First-principles data

We ran r2SCAN ΔSCF on the H-Nb pair (Hᵢ–Nb_W) in 2H-tungsten(IV) selenide (P6₃/mmc, No. 194) (2H polytype, at the measured lattice, charge 0, atom: W with 1 H at 1.89 Å and 6 Se at 2.52 to 2.56 Å, 1.9 Å from the defect) (remark: such values missed their lab check, which had only other elements) and found that its W 4f core-electron binding energy shift (ΔCEBE) relative to the pristine lattice is 0.32 eV, its initial-state term of ΔE_B(W 4f) (defective minus perfect crystal) is 0.30 eV and its final-state contribution to the W 4f core-level shift relative to the perfect crystal is 0.02 eV.